Computed values

Compound; Symmetry; Case; Theory; Remark; E_f [eV]
ScRh6As4; P-6m2; neutral Rh vacancy (11-fold site), 33-atom cell, from the pure elements; TPSS; doubtful: it includes the strain energy of another functional's geometry; 0.89
In₈Se₇S; P3m1; neutral vacant selenium site (site 2 of 7), relative to the pure elements, supercell of 48 atoms; HSE06+D3(BJ); doubtful: it includes the strain energy of another functional's geometry; 2.87
scandium titanium nitride (Sc₃TiN₄); Cmmm; neutral titanium antisite on the scandium site (site 1 of 2), relative to the pure elements, supercell of 32 atoms; r2SCAN; -; 0.83
Ti₂Ir₂Sn intermetallic; P4/mbm; neutral vacant iridium site, relative to the pure elements, supercell of 30 atoms; HSE06; doubtful: it includes the strain energy of another functional's geometry; 2.92
Ga8Te2Se3S3; P1; neutral Te vacancy (site 2 of 2), 32-atom cell, from the pure elements; HSE06+D3(BJ); doubtful: it includes the strain energy of another functional's geometry; 2.22
lanthanum iridium zinc germanide (La₂Ir₃ZnGe₄); C222; neutral vacant iridium site (5-fold site), relative to the pure elements, supercell of 30 atoms; r2SCAN; -; 1.45
YNbNi₂Sn₂ intermetallic; R3m; neutral native tin interstitial, relative to the pure elements, supercell of 24 atoms; LAK; doubtful: it includes the strain energy of another functional's geometry; 3.71
silver fluoride (Ag₅F₆); C2/m; neutral vacant silver site (site 1 of 3), 33-atom simulation cell, Ag-rich chemical potentials; HSE06; doubtful: it includes the strain energy of another functional's geometry; 1.31
Zr₄C₃P; R3̄m; neutral vacant zirconium site (3-fold site), relative to the pure elements, supercell of 32 atoms; r2SCAN; -; 6.76
tin silicide (SnSi₃); P3m1; neutral vacant silicon site (site 4 of 9), 36-atom simulation cell, Si-rich chemical potentials; LDA; doubtful: it includes the strain energy of another functional's geometry; 3.48
TaZnAl₂ intermetallic; P4/mmm; neutral tantalum antisite on the zinc site, relative to the pure elements, supercell of 32 atoms; MACE-MPA-0 (machine-learned potential); -; 0.12
potassium sodium gold oxide (K₂Na₃AuO₄); C2/m; neutral vacant potassium site, relative to the pure elements, supercell of 30 atoms; r2SCAN; -; 2.45
InGa₄AsSb₄; Cm; neutral arsenic antisite on the gallium site (site 4 of 4), relative to the pure elements, supercell of 30 atoms; PBEsol; doubtful; 1.24
Al6PAs3Sb2; P3m1; neutral P vacancy, 48-atom cell, from the pure elements; PBEsol; -; 3.02
Ga₃Al₃P₄As₂; Cm; neutral phosphorus antisite on the aluminum site (next to 1 As and 3 P), relative to the pure elements, supercell of 36 atoms; LDA; doubtful: it includes the strain energy of another functional's geometry; 2.79
melilite-type Sr₂MnSi₂O₇; -; neutral strontium antisite on the manganese site, relative to the pure elements, supercell of 48 atoms; HSE06; -; -1.11